First-principles data

CaSn$_{2}$Sb [P4/mmm, #123]
functional: PBEsol
wavenumber of the lowest-lying optical phonon at the Brillouin zone centre (negative if imaginary): 56.92 cm-1

HP-bismuth oxide, +1.6% biaxial strain parallel to (0001)
functional: HSE06
calculated bandgap: 2.76 eV
measured: unstrained Bi2O3 (P21/c): band gap 2.8 eV (approximate)

InB4Sb5 [Imm2]
functional: r²SCAN
density of states within about 0.2 eV of the Fermi energy: 0.073 states/eV per atom

CdZn4Se2Te3 [R3m]
functional: PBEsol
direction-averaged hole mass m$_{h}$ (harmonic mean): 0.176 m_0